Computed values

When the Cd2Hg2S3Se (11-20) surface (space group P3m1) (8.5 Å film) is calculated with DFT (PBEsol), the ionization energy is 5.9 eV.

When a sheet of CdSnCl4 is calculated with HSE06@PBE, the ionization energy is 7.5 eV.

We ran optB88-vdW on the MgSb2 (0 1 0) surface (space group P21/m) (4.0 Å film) and found that its calculated band gap is 0.0 eV.

We ran DFT (r2SCAN) on the Ag (0001) surface (space group R-3m) (14.2 Å film) and found that its work function is 4.4 eV. In the lab, Ag (Fm-3m) shows a work function of 4.7 eV (clean surface).

We ran DFT (PBE) on a neutral Ge-on-Si antisite in SiGe5 (space group I-4m2) (30-atom cell, Ge-rich) (remark: doubtful: it includes the strain energy of another functional's geometry) and found that its formation energy is 0.1 eV.

We ran PBE+D3(BJ) on a 2D sheet of PtSeTe (space group P3m1) (4 layers) and found that its cleavage energy is 0.9 J/m².

We ran DFT (r2SCAN) on a neutral Si vacancy in Pt2GeSi (space group Pmma) (32-atom cell, from the pure elements) (remark: doubtful: it includes the strain energy of another functional's geometry) and found that its formation energy is 0.7 eV.

We ran DFT (PBEsol) on the hcp Hf (11-20) surface (9.6 Å film) (remark: doubtful: it includes the strain energy of another functional's geometry) and found that its surface energy is 2.0 J/m².

When Zr2TaSi9C12 (space group P31m) is calculated with DFT (PBEsol), the energy of mixing from TaSi3C4 and ZrSi3C4 in the P3m1 structure is 0.211 meV/atom.

When the 2H-AlP (10-10) surface (16.7 Å film) is calculated with PBE+D3(BJ) (remark: doubtful: it includes the strain energy of another functional's geometry), the surface energy is 1.1 J/m².

When Zr2CN (space group P4/nmm) is calculated with DFT (PBEsol), the density of states within about 0.2 eV of the Fermi level is 0.220 states/eV per atom.

We ran DFT (PBEsol) on HfZr3Se4S4 (space group C2) (remark: doubtful: it includes the strain energy of another functional's geometry) and found that its formation energy is -1.3 eV per atom.

We ran DFT (PBE) on the La2Sb (1 0 0) surface (space group I4/mmm) (9.3 Å film) and found that its surface energy is 0.8 J/m².

When GeSb2SeTe3 (space group R3m) is calculated with DFT (LDA) (remark: doubtful: it includes the strain energy of another functional's geometry), the formation energy is -0.1 eV per atom.

When the Zr2NbN3 (10-10) surface (space group P-3m1) (5.5 Å film) is calculated with optB88-vdW, the work function is 4.0 eV.

When the GaAl4P5 (1 0 0) surface (space group I-4) (13.1 Å film) is calculated with DFT (PBE), the ionization energy is 5.6 eV.

We ran DFT (PBE) on substitutional Te in a sheet of As (1 in 32) and found that its lattice constant a is 3.724 Å, its lattice constant b is 4.595 Å, its height between the outermost atoms is 2.891 Å, its mean distance from the doped site to its 3 nearest neighbours is 2.770 Å and its change in area per atom is -0.769 %.

When a neutral Li interstitial in Ga2AlAs3 (space group Cm) (under -1% of biaxial strain in the (001) plane, 30-atom cell, from the pure elements) is calculated with revPBE (remark: doubtful: it includes the strain energy of another functional's geometry), the formation energy is 0.7 eV.

We ran PBE+D3(BJ) on a neutral P vacancy in Al2GaB3N3P3 (space group P31m) (36-atom cell, from the pure elements) and found that its formation energy is 6.2 eV.

When a neutral Nb-on-Ta antisite in K2TaNbO6 (space group P4/mmm) (40-atom cell, from the pure elements) is calculated with DFT (PBEsol), the formation energy is 0.6 eV.

When In at the Sn position in Ag2CuSn (space group Pmn21) (1 in 8) is calculated with DFT (PBEsol), the lattice constant a is 4.600 Å, the lattice constant b is 4.989 Å, the lattice constant c is 5.832 Å, the mean distance from the doped site to its 12 nearest neighbours is 2.868 Å and the change in volume per atom is -0.289 %.

When Heusler VMn2Al (space group Fm-3m) is calculated with DFT (r2SCAN) (remark: doubtful), the magnetic moment is 1.0 μB per atom. As measured, VMn2Al (Fm-3m) has a saturation moment per atom of 0.455 μB (L2_1).

We ran vdW-DF-cx on N substituting for O (site 1 of 3) in B-Ta2O5 (space group C2/c) (10% N) and found that its net spin moment of the cell is 1 μB and its largest spin moment on one atom is 0.630 μB.

We ran vdW-DF on the (10-10) surface of TaMoN2 (space group P-3m1) (10.0 Å film) (remark: doubtful: it includes the strain energy of another functional's geometry) and found that its surface energy is 2.0 J/m².